tetragonal intermetallic MnCoPd3Ni3 [#115], biaxially strained by +3% in the (100) plane by DFT-PBE → N(E) within ~0.2 eV of EF 1.086 states/eV per atom, spin polarization ratio near the Fermi energy -64.87 %, maximum local spin moment 3.565 Bohr magnetons